Computed values

## monoclinic Br<sub>2</sub>O<sub>2</sub>TlY (P2<sub>1</sub>/m)
r2SCAN+rVV10 results
net magnetic moment μ: 0.00 Bohr magnetons per atom

## ThZrAs (I4/mmm)
r2SCAN+rVV10 results
net magnetic moment μ: 0.00 Bohr magnetons per atom

## orthorhombic F<sub>8</sub>HgMgNa<sub>4</sub> (Immm)
r2SCAN+rVV10 results
net magnetic moment μ: 0.00 Bohr magnetons per atom

## rhombohedral Br<sub>6</sub>Na<sub>3</sub>Sc (R-3)
r2SCAN+rVV10 results
net magnetic moment μ: 0.00 Bohr magnetons per atom

## cubic BP
r2SCAN+rVV10 results
net magnetic moment μ: 0.00 Bohr magnetons per atom

## hexagonal NiPRe (P-62m)
DFT (r2SCAN) results
net magnetic moment μ: 0.00 Bohr magnetons per atom

## hexagonal AlNdNi (P-62m)
DFT-PBEsol results
remark: 4f moments left out
net magnetic moment μ: 0.00 Bohr magnetons per atom
lab value: saturation moment per atom = 0.533 μB (Fe2P type, printed per rare-earth atom)

## tetragonal B<sub>2</sub>C<sub>3</sub>Ni<sub>2</sub>Th<sub>3</sub> (I4/mmm)
DFT (r2SCAN) results
net magnetic moment μ: 0.00 Bohr magnetons per atom

## CoTeI (Pmmn)
r2SCAN+rVV10 results
remark: the magnetic order is undecided
net magnetic moment μ: 0.00 Bohr magnetons per atom

## monoclinic B<sub>8</sub>Li<sub>3</sub>N<sub>9</sub> (Cm)
r2SCAN+rVV10 results
net magnetic moment μ: 0.00 Bohr magnetons per atom

## CdUO4 (Cmmm)
DFT (r2SCAN) results
net magnetic moment μ: 0.00 Bohr magnetons per atom

## orthorhombic AlGaS<sub>3</sub> (Cmc2<sub>1</sub>)
HSE06+D3 results
net magnetic moment μ: 0.00 Bohr magnetons per atom